Calculated properties

r2SCAN+rVV10 predicts that the (100) surface of LaNi4In6 (I-42m) (10.0 Å slab) has a computed VBM–CBM gap of 0.00 eV.
HLE17 gives the (110) surface of TaW2Mo (F-43m) (9.0 Å slab) (remark: doubtful) a density of states within about 0.2 eV of the Fermi energy of 0.694 states/eV per atom.
HSE06 predicts that a V_Co[0] center (next to 4 B, 4 Co and 7 Fe) in Fe5Co3B4 (Cm) (periodic cell with 36 atoms) has a density of states within about 0.4 eV of the Fermi energy of 0.277 states/eV per atom, a spin polarization near the Fermi level of -13.94 %, a total magnetization of the cell of 52.53 μB and a maximum local spin moment of 3.190 μB.
r2SCAN+rVV10 gives the (110) surface of LaPdIn4 (Cmcm) (13.2 Å slab) a computed VBM–CBM gap of 0.00 eV.
r2SCAN gives a Mn_Pd center (site 2 of 3) in Pd3Bi2S2 (C2/m) (on 1 of 12 sublattice sites) a density of states within about 0.4 eV of the Fermi energy of 0.318 states/eV per atom, a spin polarization near the Fermi level of -4.48 %, a total magnetization of the cell of 3.21 μB and a maximum local spin moment of 3.454 μB.
HISS gives the (010) surface of B5P2AsSb2 (Imm2) (3.4 Å slab) a valence band maximum below the vacuum level of 5.66 eV.
AM05 gives a Pt_Sn[0] center in Pt5AlSn (P4/mmm) (supercell size: 28 atoms, reference: pure elements) (remark: doubtful: it includes the strain energy of another functional's geometry) a ΔE_f of 2.08 eV.
mBEEF gives a Ru_Fe center (site 3 of 3) in W2Fe3Al2 (R3m) (on 1 of 12 sublattice sites) a computed occupied-unoccupied gap of 0.000 eV.
HSE06 predicts that Pd substituting for Ag in Zr2AgIn (P4/mmm) (1 in 8) has a density of states within about 0.4 eV of the Fermi energy of 0.635 states/eV per atom.
r2SCAN predicts that a Mn_Co center (next to 5 Si and 3 V) in VCo2Si3 (R3m) (on 1 of 8 sublattice sites) has a substitution energy of 1.61 eV.
optB88-vdW predicts that Rb2Hg3Sn2S8 (P-1) has an E_form of -0.63 eV per atom.
r2SCAN gives La2Rh4AgAs3 (C222) a density of states within about 0.4 eV of the Fermi energy of 0.515 states/eV per atom.
PBEsol predicts that the (110) surface of Hf3Mn2Pd (P4/mmm) (4.5 Å film) has a work function of 3.94 eV.
HSE06 gives a V_Sr[0] center in Sr2AgBi (Fm-3m) (supercell size: 32 atoms, reference: pure elements) (remark: doubtful: it includes the strain energy of another functional's geometry) a ΔE_f of 1.91 eV.
r2SCAN gives a (110)-oriented slab of Sr4Mg3Zn2 (about 8 Å thick, orientation given in the ordered crystal's axes, with indium in place of the outermost zinc) a work function of 2.83 eV.
LDA gives a neutral Mg interstitial in MgCd2Zn4Te7 (R3m) (42-atom cell, from the pure elements) (remark: doubtful: it includes the strain energy of another functional's geometry) a ΔE_f of 0.52 eV.
HSE12s predicts that HfNbN2 (P-6m2) has a density of states within about 0.4 eV of the Fermi energy of 0.243 states/eV per atom.
LDA gives the (100) surface of Ca2CdAsBi (Cmc2_1) (4.5 Å slab) a conduction band minimum below the vacuum level of 3.77 eV.
r2SCAN gives the (010) surface of ZrTaC2 (C2/m) (4.8 Å film) a density of states within about 0.2 eV of the Fermi energy of 0.378 states/eV per atom.
HSE06 gives a neutral Sn-on-Cu antisite in a sheet of Cu2SnBr6 (36-atom cell) (remark: doubtful: the step to a band edge, which was taken from another method's bands, may not hold here) a work function of 5.41 eV.
MEAM (force field) gives FePt4 (I4/m) a V/N of 14.4 Å^3/atom.
MACE-MPA-0 (machine-learned potential) predicts that HfCoAl2 (Cmcm) has a B_0 of 145 GPa.
r2SCAN+SOC gives the (110) surface of Ta2Pd (Fmmm) (13.8 Å slab) a work function of 4.26 eV.
LDA gives a V_In[0] center (site 3 of 3) in a sheet of ordered In0.875Ga0.125Se (periodic cell with 32 atoms) (remark: doubtful) a total magnetization of the cell of 0.333 μB and a maximum local spin moment of 0.068 μB.